First-principles data

1. α-cristobalite SiO2(101) with 4.9 single silanols per nm², reaction O-H* + SbBr3 → O-SbBr2* + HBr (first ligand exchange), 1.63 nm² cell: r2SCAN+rVV10 d(H–Br) at the TS (bond formed) 1.63 Å, d(Sb–O) at the TS (bond formed) 2.05 Å, TS bond length of the O–H bond that is cleaved 1.30 Å, TS bond length of the Sb–Br bond that is cleaved 3.38 Å, lower bound on ν<sub>imag</sub> at the transition state 385 cm-1